Computed values

ordered In₀.₅Ga₀.₅P (space group Cm) by r2SCAN -> hole mass (harmonic mean over directions) 0.209 m_e